Calculated properties

gaseous Hf(OMe)4(AsH3) (name: (arsine)tetramethoxohafnium) was studied in ωB97M-V//ωB97X-D3(BJ) (remark: not checked against measurements), where its vertical ionization energy equals 9.31 eV, its IP_ad (cation rearranges during geometry optimization) equals 7.27 eV, its adiabatic electron affinity (AEA) for forming the rearranged anion equals 0.07 eV and its vertical photodetachment energy of the anion in its rearranged form equals 2.64 eV.